First-principles data

[r2SCAN+rVV10] C8H6Cl2O2 (P-1): elastic tensor component C45 = -1.3 GPa, elastic tensor component C46 = -2.0 GPa, elastic tensor component C56 = 0.3 GPa